DFT results

We ran rev-vdW-DF2//r²SCAN+rVV10 on the reaction SiH3CH3(g) → SiH2CH3* + H* (dissociative adsorption) at two bonded surface atoms (bare Ge and bare Ge) on H-covered Si(110) surface, apart from the reacting sites (surface cell area 1.25 nm²) (remark: r2SCAN+rVV10 missed its lab check on barriers) and found that its surface reaction barrier from the adsorbed reactant, E<sub>act</sub> is 0.80 eV, its saddle-point energy relative to the separated reactants is 0.40 eV, its reverse barrier height E<sub>b</sub>,rev is 1.87 eV and its E<sub>a</sub>,overall (largest energy increase from any state to a later one) is 0.80 eV.

When substitutional Pt on one Al site 1.1 Å below the Al-terminated Al<sub>3</sub>Ti(110) surface is calculated with r²SCAN+rVV10 on rescaled rev-vdW-DF2 geometries (remark: the same calculation in rev-vdW-DF2 missed its lab check on pure metals), the E<sub>f</sub>(Pt_Al) with respect to solid Pt and Al is -0.76 eV and the energy of segregation from the corresponding site 4.0 Å deep to this site (negative if favorable) is -0.72 eV.

We ran DD-r²SCAN on a ruthenium interstitial in zinc blende GaAs in #216 (ground-state configuration in each charge state) and found that its relaxation volume in charge state +2 with the Fermi level at the valence band maximum is 7.2 Å3, its ΔV<sub>rel</sub> (q = +2, E<sub>F</sub> = E<sub>C</sub>) is 43.7 Å3, its ∂E^f/∂ε<sub>biax</sub>, (001) plane, tensile ε > 0, q = +2, E<sub>F</sub> = VBM is -39 meV/% and its linear coefficient of E<sub>f</sub>(ε) for uniaxial stress in the [110] direction, ε > 0 in tension, charge state +2, ε<sub>F</sub> at the VBM is -19 meV/%.

We ran B2GP-PLYP-D3(BJ)//ωB97X-D3(BJ) on the gas-phase dissociative ionization e⁻ + CoEt(CO)3 → Co(CO)3⁺ + C2H5 + 2 e⁻ (remark: not checked against measurements; the double hybrid and the other functionals disagree) and found that its thermochemical threshold E<sub>th</sub>(0 K) is 10.48 eV.

We ran LAK on r²SCAN geometries on an O atom (bonded to 1 In and 2 Ga; 3.91 Å from the defect) at interstitial H (charge +1; as a hydroxyl; nearest metals Ga at 2.5 Å, In at 2.8 Å, In at 2.9 Å, In at 3.0 Å and In at 3.0 Å) in low-density amorphous InGaZnO<sub>4</sub> (4.75 g/cm³) (remark: such values missed their lab check; a learned potential made the glass; includes a lasting rearrangement of the glass) and found that its electric quadrupole coupling constant C_Q of the O-17 nucleus is 4.77 MHz.

When substitutional arsenic on the oxygen site in corundum (Al<sub>2</sub>O<sub>3</sub>) (charge +1, atom: Al with 4 O at 1.73 to 2.21 Å and 1 As at 2.21 Å, 2.2 Å from the defect) is calculated with DFT-r2SCAN, the QTAIM atomic charge of Al in the ground state is 2.42 e and the Bader charge difference Δq of Al (defective minus pristine crystal) is -0.09 e.

We ran r²SCAN on HSE06 geometries on Al on Zr's site in monoclinic ZrO2 in P21/c (charge +1, spin 1, about C1 symmetry, nucleus: O with 1 Al at 2.10 Å and 2 Zr at 2.28 to 2.41 Å, with the most spin) (remark: a lower, rearranged state exists; in a test radical the isotropic part was over 25% off the all-electron value) and found that its Fermi contact hyperfine coupling a<sub>iso</sub> of ¹⁷O is -50.9 MHz and its uniaxial hyperfine constant b of the oxygen-17 nucleus (A∥ = a + 2b) is -57.9 MHz.

When Al(CH<sub>2</sub>CHCH<sub>2</sub>)(C<sub>2</sub>H<sub>5</sub>)* → Al(C<sub>2</sub>H<sub>5</sub>)* + CH<sub>2</sub>CHCH<sub>2</sub>* on Al/Co-terminated CoAl(110) is calculated with rev-vdW-DF2, the TS Al···C distance (bond cleavage) is 3.28 Å, the ν<sub>imag</sub> of the transition state (magnitude, slab frozen) is 79 1/cm, the q<sub>ads</sub>(TS), net Bader charge is 0.05 e and the E<sub>ZPE</sub>(TS) − E<sub>ZPE</sub>(IS) is -0.05 eV.